ZnAl2Te4 (zinc aluminum telluride) (P-42m, No. 111), point defect Ni_{Al}, 1 in 8 | DD-r2SCANH (remark: doubtful: the moment doesn't fit the electron count, so bands are partly filled on this k-mesh) | calculated widest gap near the Fermi level: 0.915 eV | calculated gap between filled and empty levels: 0.000 eV | net spin moment of the cell: 1.25 μB | largest spin moment on one atom: 1.236 μB
ZrVO4 (C2/m, No. 12) | r2SCAN+rVV10 | calculated gap between filled and empty levels: 0.944 eV
AsSeCl (P3m1) | MACE-MPA-0+D3(BJ) (machine-learned potential) | elastic constant C44: 2.65 GPa | Poisson's ratio (Hill average): 0.303
Tl2ZrBr6(001) surface (C2/m, No. 12), 12.2 Å film | LDA | calculated smallest direct gap: 2.407 eV
TiNbAl(10-10) surface (P63/mmc, No. 194), 7.9 Å film | PBEsol | surface energy: 2.52 J/m²
HfVSi2O7 (C2, No. 5) | PBEsol+DMFT | largest lasting moment of a d shell in the paramagnet: 2.945 μB | largest instantaneous moment of a d shell: 3.005 μB
Au3GaSn (P21/m), (010) surface, 4.2 Å film | r²SCAN | calculated band gap: 0.00 eV
Sr3Fe2CoO9 (P-3m1, No. 164), point defect Ta_{Sr} (site 1 of 2), 1 in 9 | HSE06 (remark: doubtful: the cells may be in different spin or electronic states, so their differences needn't come from the stated change) | density of states within about 0.4 eV of the Fermi level: 0.018 states/eV per atom | net spin moment of the cell: 24 μB
Cu2HfS3 (P21/m), (100) surface, 18.1 Å film | PET-MAD-S 1.6+D3(BJ) (machine-learned potential) | surface energy: 0.54 J/m²
VRu2Zn (Fm-3m, No. 225), point defect Ru_{Zn}⁰, 32-atom cell, from the pure elements | r²SCAN | defect formation energy: 0.96 eV
YRu2Ge2(100) surface (I4/mmm, No. 139), 4.2 Å film | PBEsol | density of states within about 0.2 eV of the Fermi level: 1.052 states/eV per atom
Mg2Y3Au3Zn (Amm2), (010) surface, 19.5 Å film | PBEsol | work function: 3.43 eV
orthorhombic perovskite potassium niobate | EV93 | mean electron mass: 0.58 electron masses
La5YO9 (P31m, No. 157), point defect Sr_{La} (7-fold site), 1 in 10 | r2SCANh | calculated widest gap near the Fermi level: 4.814 eV | net spin moment of the cell: 1 μB | largest spin moment on one atom: 0.110 μB
SrInP(100) surface (P4/nmm, No. 129), 10.7 Å film | HSE12 (remark: doubtful: it includes the strain energy of another functional's geometry) | surface energy: 0.76 J/m²
BaPt2Al2(100) surface (P4/nmm, No. 129), 8.9 Å film | r²SCAN | surface energy: 0.86 J/m²